Calculated properties

We ran HSE06 ΔSCF on r2SCAN geometries on the O atom (of those within 4 Å) whose 1s level changes most at an O vacancy holding one H (charge -1; with two electrons trapped on metals) in amorphous indium-gallium oxide (1:5 In:Ga) (remark: not checked against measurements; a learned potential made the glass; some sites may ionize in a larger cell; some sites aren't minima in HSE06; some sites include a lasting rearrangement of the glass; most sites are probably less stable than at charge +1) and found that its O 1s ΔBE spread (1σ over 29 sites) is 0.53 eV.
When a substrate-free layer, 1.13 nm thick, parallel to the (110) plane of MoSi2 (I4/mmm) (5-atomic-layer slab, ordered Cl adsorption on the top side at a coverage of 5.6 × 10¹⁴ atoms/cm²) is calculated with r²SCAN, the density of states at the Fermi energy per conductor atom is 0.391 states/(eV atom).
We ran r²SCAN on an O atom (bonded to 2 Ga and 1 Zn at 1.84 to 1.95 Å) (the higher in coupling of 2 such) in amorphous In-Ga-Zn-O (In:Ga:Zn = 1:3:6) (pristine, quenched model 8) (remark: such values missed their lab check; a learned potential made the glass) and found that its oxygen-17 quadrupolar coupling C_Q is 4.66 MHz and its electric-field-gradient (EFG) asymmetry η is 0.52.
We ran PBEsol on r2SCAN+rVV10 geometries on a ferroelectric Pca2_1 Hf0.5Zr0.5O2(001) film sandwiched between O-terminated RuO2(100) electrodes under short-circuit conditions (8 cation planes thick, ordered alloy, rutile RuO2 strained to fit the film, abrupt single-domain model, polarization counted from cubic fluorite, with 1/2 O added and 1/2 H added for each outermost cation at its top interface, at the top electrode) (remark: the same calculation in r2SCAN+rVV10 missed its lab check; sensitive to spin; includes any change in the interface's bonding) and found that its change in the interfacial barrier EC − EF on ferroelectric switching (P away from minus toward the electrode) is -0.02 eV.
We ran PW6B95-D3(BJ)//ωB97X-D3(BJ) on the reactant complex of the gas-phase ligand exchange Rh(Me-amd)(CO)2 + Zn(C2H5)2 → Rh(C2H5)(CO)2 + Zn(Me-amd)(C2H5) (singlet; Me-amd: N,N'-dimethylacetamidinate) (remark: not checked against measurements) and found that its H − H(separated reactants) at 298 K is -45.6 kJ/mol.
When the monoanion [Fe(C3H2O4)(OH)(H2O)2]⁻ in water solution (trigonal bipyramidal, quintet, ligand bound by 2 carboxyl O; ligand, in any protonation state: malonate) is calculated with B3LYP-D4/C-PCM with no outer waters, the length of the O–H bond to the most positive H atom is 0.971 angstrom, the zero point energy EZP is 298.0 kJ/mol and the coordination number of Fe is 5.
When the S–Li complex (S_{O}–Li_{Zn}) in ZnO (charge 0, spin 1/2, about Cs symmetry, nucleus: O with 4 Zn at 1.95 to 1.99 Å, 3.29 Å from the atom with the most spin, mean of 2 alike) is calculated with HSE06 (remark: this charge is never the stable one), the isotropic ¹⁷O HFCC is -2.70 MHz, the electron–nuclear dipolar coupling constant T for ¹⁷O (A∥ = A_iso + 2T) is -4.15 MHz, the ¹⁷O quadrupole coupling constant is -0.81 MHz, the EFG asymmetry (Vxx − Vyy)/Vzz is 0.36, the spin density integrated over the atom's Voronoi cell is 0.022 electrons and the l = 0 projected spin population in the atom's PAW sphere is 0.001 electrons.
We ran HSE06 on the Mn–Li complex (Mn_{Ga}–Li_{Ga}) in GaN (charge +1, spin 1/2, about Cs symmetry, nucleus: Ga with 4 N at 1.92 to 1.96 Å, 6.12 Å from the atom with the most spin, mean of 2 alike) (remark: the ground state is unsure; may not be the lowest state of this charge; may be spin-contaminated; the isotropic part lacks core polarization) and found that its Fermi contact term for ⁶⁹Ga is 93.9 MHz and its ⁶⁹Ga anisotropic hyperfine parameter b (A∥ = a + 2b) is 0.33 MHz.
When a 2-QL In2S3 film (α-In2Se3 prototype) with AcBbA–BcCaB stacking and a tetrahedral–tetrahedral interface (4 GPa pressure applied perpendicular to the layers, first letter is the lowest site, anion sites in capitals) is calculated with LDA (remark: not checked against measurements; a layer's own planes slip at some shifts, so it may keep its form only by symmetry), the perpendicular distance between facing atomic planes of neighbouring layers is 2.431 angstrom, the electrostatic potential offset between vacuum plateaus (top minus bottom) is 17.2 mV, the interlayer C-mode frequency (rigid-layer approximation) is 27.5 cm^-1, the LB mode frequency (rigid-layer approximation) is 46.3 cm^-1 and the V_top − V_bottom (mean electrostatic potential at each layer's atoms) is 19.1 mV.
When the reaction La-O + H2O → La-OH + H-O of one molecule with one La-O bond in vitreous La2Hf2O7 (min. found across such bonds) is calculated with r2SCAN+rVV10 (remark: this method missed its lab check on reaction energies; a learned potential made the glass; the search is unsure in glasses with a metal; the attacked bond doesn't fully break; the energy may include a settling of the glass), the reaction energy relative to the gas-phase molecule and the pristine glass (negative = exothermic) is -1.83 eV.
We ran G0W0@ωB97X-D3(BJ)//ωB97X-D3(BJ) on gaseous Si(SiH3) (name: (silyl)silicon) (remark: not checked against measurements) and found that its binding energy of occupied level 7, counted from the highest, with levels of like energy grouped is 18.1 eV.
When Si dopant on the C lattice site at the Shockley partial with 30° between its line and Burgers vector in C (Fd-3m) (Burgers vector 1/6⟨112⟩, line along ⟨110⟩, glide plane (111), core structure: glide set, with its core atoms paired along the line, one defect per 10.1 Å of line) is calculated with r²SCAN, the nearest-neighbour distance of Si in the bulk, charge state 0 is 1.72 angstrom, the net charge on the silicon atom from Löwdin population analysis, for the bulk defect with total charge 0 is 1.27 e and the ΔV_rel (bulk, q = 0) is 9.0 Å^3.
We ran transition-state theory on r2SCAN+rVV10 on the reaction Al-O + NH3 → Al-NH2 + H-O of one molecule with one Al-O bond in vitreous Al2SiO5 (for one 1.8 Å Al–O linkage taken as typical, its attacked Al having 4 bonds to O and its outgoing O having 1 to Si and 2 to Al, at 92° and 138° to the linkage) (remark: not checked against measurements; a learned potential made the glass; other bonds change too; rough, as the saddle's unstable mode wasn't resolved; no tunnelling or back reaction) and found that its log10 of the frequency factor in s⁻¹ at 25 °C, zero-point term included is 13.8, its log10 of the frequency factor in s⁻¹ at 400 °C, zero-point term included is 13.3 and its log10 of the frequency factor in s⁻¹ at 900 °C, zero-point term included is 13.1.
When an ordered monolayer of the phosphonic acid C11H25O3P (R-PO(OH)2 → RPO3H* + H*, R = undecyl, H* on a surface anion) on pristine AlN(10-10) (2-molecule cell, 4.32 molecules/nm²) is calculated with r2SCAN+rVV10 on rev-vdW-DF2 geometries (remark: not checked against measurements; protons moved, so the layer isn't quite the equation's product; the molecules pull a cation off the surface, and may etch it), the ΔE_rxn per molecule (vs uncoated surface + gas, negative if favourable) is -6.83 eV.
We ran transition-state theory on HSE06-D3(BJ)//r2SCAN+rVV10 with a ωB97M-V cluster correction on the etch step Cl2(g) → Cl (on the site's neighbour Si) + Cl (on the site's own Si), with the surface's Si-Si parted (the first reaction of Cl2 near the Si-Si back bond of (*O)(*Si)(*SiCl)SiCl; O inserted in one of its back bonds) on (100) silicon with a 2×1 dimer reconstruction and every dimer atom singly Cl-terminated (in-plane cell area of 1.18 nm²) (remark: r2SCAN+rVV10 missed its lab check on barriers; another bond may react more easily) and found that its decadic logarithm of the barrier-crossing frequency per vacant site in s⁻¹ from the gas at 1 Torr and 25 °C is -12.2, its decadic logarithm of the barrier-crossing frequency per vacant site in s⁻¹ from the gas at 1 Torr and 250 °C is -5.9, its decadic logarithm of the barrier-crossing frequency per vacant site in s⁻¹ from the gas at 1 Torr and 600 °C is -2.4, its base-10 logarithm of the first-order rate constant in s⁻¹ for reaction of the adsorbed reactant at 25 °C is -5.2 and its base-10 logarithm of the first-order rate constant in s⁻¹ for reaction of the adsorbed reactant at 250 °C is 2.1.
We ran ωB97M-V//ωB97X-D3(BJ) on the bimolecular gas-phase exchange Ni(CH2CHCH2)2 + SiCl(CH3)3 → Ni(CH2CHCH2)Cl + Si(CH2CHCH2)(CH3)3 and found that its κ_Eckart (highest TS, 100 °C) is 1, its κ_Eckart (highest TS, 200 °C) is 1, its κ_Eckart (highest TS, 300 °C) is 1 and its κ_Eckart (highest TS, 400 °C) is 1.